Task: estimate the r2SCAN result for polar orthorhombic (Pca21) HfO2 with Y on 6.25% of the cation sites and compensating vacancies on 1.56% of the O sites ((111) film at -1% biaxial strain, one quasi-random Hf30Y2O63 cell, uniform polarization reversal through the tetragonal structure) (remark: not checked against measurements).
Answer: ferroelectric switching energy barrier 67.1 meV per formula unit, energy difference between the reversed and initial states at fixed dopant positions 19.1 meV per formula unit and spontaneous polarization P_s (half the switched charge along c) 49.3 μC cm⁻²

Task: estimate the PBEsol result for a foreign Ag atom on the (111) crystal face of Ir in Fm-3m (Ag adatom attached to the close-packed B-type step (triangular microfacet) of unreconstructed vicinal (332), terrace width 12.5 Å, one Ag per 8.1 Å of step).
Answer: z − z(unrelaxed step edge) 0.02 Å, in-plane offset Δx from the unrelaxed step edge in the step-down direction 2.31 Å and shortest Ag-Ir interatomic distance 2.71 Å

Q: What does rev-vdW-DF2 give for the Al(CH3)F2 adsorbate on the Al/Ru-terminated RuAl(110) facet?
A: The ΔE_ZPE upon adsorption is 0.01 eV, the net Bader charge of the adsorbate is -0.04 e, the change in work function due to adsorption of one adsorbate per 1.01 nm² is 0.41 eV and the highest harmonic vibrational frequency of the adsorbate is 3010 cm^-1.

Q: What does PBE0-D3(BJ)/SMD//B3LYP-D4 give for the aqueous cleavage of the Sn-O bond of Sn(CH3)2(OH)-OSn(OH)2CH3 (a cluster model of a tin-oxo resist) by F⁻ (with 3 extra explicit water molecules and 1 M etchant, route where the new group first attaches to the metal) (remark: this method missed its lab check; includes the metal's uptake of water; the metal may hold too few waters; forms with a further bridge, which can be much lower, were left out)?
A: The ΔG of the reactant complex vs. separated reactants (25 °C) is 16.0 kJ mol⁻¹, the G(TS1) − G(separated reactants) for Sn-F formation and Sn-O cleavage at 25 °C is 22.5 kJ mol⁻¹, the G_rel of the intermediate after coordination of a new non-water ligand to the metal and before bond cleavage (25 °C, reference: separated reactants) is 2.4 kJ mol⁻¹ and the ΔG(separated reactants → product complex) at 25 °C is 17.3 kJ mol⁻¹.

Task: estimate the RPBE on r2SCAN geometries result for Be in an interstitial position (Be_{i}) in N1 Zr1 in Fm-3m (remark: not checked against measurements).
Answer: heat of solution of Be from bulk beryllium 4.42 eV

Task: estimate the r2SCAN+rVV10 with HSE06 band edges result for Mo on Ga's site in GaAlSb2 in P-4m2 (an ordered alloy, with the pure elements as reservoirs) (remark: not checked against measurements).
Answer: defect formation energy with E_F halfway between the VBM and CBM 3.02 eV and equilibrium charge state for a mid-gap Fermi level 1 e

Task: estimate the binary-encounter-Bethe (BEB) theory on G0W0 levels//ωB97X-D3(BJ) result for gaseous ZnH2 (name: zinc dihydride) (remark: not checked against measurements).
Answer: electron collisional ionisation rate coefficient in a Maxwellian plasma with kT_e = 2 eV 1.1e-16 m³/s, electron collisional ionisation rate coefficient in a Maxwellian plasma with kT_e = 3 eV 9.4e-16 m³/s, electron collisional ionisation rate coefficient in a Maxwellian plasma with kT_e = 5 eV 6.1e-15 m³/s and electron collisional ionisation rate coefficient in a Maxwellian plasma with kT_e = 10 eV 3e-14 m³/s

Q: What does ωB97X-D3(BJ) give for the reactant complex of the gas-phase ligand exchange Ti(N(CH3)2)2Cl2 + BH3 → TiH(N(CH3)2)Cl2 + BH2N(CH3)2 (singlet)?
A: The entropy change from the isolated reactants at 298 K and 1 bar is -157.2 J/(mol K), the additional inter-reactant Ti–B bond distance is 2.64 Å, the Mayer bond order (MBO) of the additional Ti–B bond linking the reactants is 0.17, the additional inter-reactant Cl–B bond distance is 1.95 Å, the Mayer bond order (MBO) of the additional Cl–B bond linking the reactants is 0.71 and the Hirshfeld charge of the first reactant fragment is 0.23 e.

Q: What does G0W0@ωB97X-D3(BJ)//ωB97X-D3(BJ) give for gaseous BBr3(OMe2) (name: tribromo(dimethyl ether)boron) (remark: not checked against measurements)?
A: The binding energy of occupied level 14 counted down from the HOMO, degenerate levels counted once is 23.3 eV, the binding energy of occupied level 15 counted down from the HOMO, degenerate levels counted once is 23.4 eV, the binding energy of occupied level 16 counted down from the HOMO, degenerate levels counted once is 23.5 eV, the binding energy of occupied level 17 counted down from the HOMO, degenerate levels counted once is 24.6 eV, the binding energy of occupied level 18 counted down from the HOMO, degenerate levels counted once is 24.9 eV and the binding energy of occupied level 19 counted down from the HOMO, degenerate levels counted once is 34.6 eV.

Q: What does r2SCAN give for N1 Nb1 in Fm-3m (relaxed [100] tensile loading at a fixed hydrostatic pressure of −2 GPa, stress and strain measured from equilibrium at that pressure) (remark: in r2SCAN the structure is unstable, or nearly so, even before it's strained)?
A: The strain perpendicular to both the pulling direction and [010] at 1% axial extension is -0.2 %, the strain perpendicular to both the pulling direction and [010] at 2.5% axial extension is -0.4 %, the strain perpendicular to both the pulling direction and [010] at 5% axial extension is -0.9 %, the strain perpendicular to both the pulling direction and [010] at 7.5% axial extension is -1.3 %, the strain perpendicular to both the pulling direction and [010] at 10% axial extension is -1.7 % and the strain perpendicular to both the pulling direction and [010] at 12.5% axial extension is -2.1 %.

Task: estimate the r2SCAN result for wurtzite AlN with Zn on 8.33% of the cation sites and Ti on 8.33% of the cation sites ((0001) film at -1% biaxial strain, one quasi-random Al40Zn4Ti4N48 cell, uniform polarization reversal through the layered hexagonal structure) (remark: the same calculation in r2SCAN+rVV10 missed its lab check; real films switch at far lower fields).
Answer: homogeneous-switching coercive field from the path's steepest slope, forward 35.9 MV/cm and ideal coercive field from the steepest point of the switching energy profile, backward 35.1 MV/cm

Task: estimate the r2SCAN result for a La atom occupying an Al lattice site (LaAl) in ordered Ga0.875Al0.125As in F-43m (chemically ordered alloy).
Answer: Bader charge on La for defect charge state q = 0 1.57 e